First-principles data

Sc2InAl2N5 (space group #166); PBEsol; minimum optical phonon frequency ω_min at the Γ point (imaginary modes negative) 99.71 cm⁻¹; relative permittivity εr (electronic contribution, averaged over directions) 8.565; directionally averaged long-wavelength refractive index 2.927
In2SeS (space group #164), +1% biaxial strain in the (0001) plane, other dimensions held; HSE06@PBE; theoretical direct band gap 1.111 eV
MgPbSSe (space group #160), -0.8% biaxial strain in the (11-20) plane; PBE (remark: without LO-TO splitting); highest Γ-point phonon frequency 226 cm⁻¹
CdBiS2Cl (space group #62), -2% biaxial strain in the (100) plane; HSE06@PBE; theoretical band gap 3.00 eV
NiAs-type magnesium telluride (space group #194); r2SCAN; G_VRH 24.22 GPa; modulus of elasticity (Hill average) 62.69 GPa; ΔE relative to the WZ phase 61.07 meV/atom
TiPtS4 (space group #10); rev-vdW-DF2 (remark: doubtful); effective mass of electrons 1.47 mₑ
molybdic anhydride, isolated sheet; PBE; electron affinity χ 6.62 eV
MgZnO2 (space group P-3m1), -2.4% uniaxial strain along [11-20]; rigid-ion Morse (force field); strain energy Es 4.802 meV/atom; σ (uniaxial, tension positive) -7.019 GPa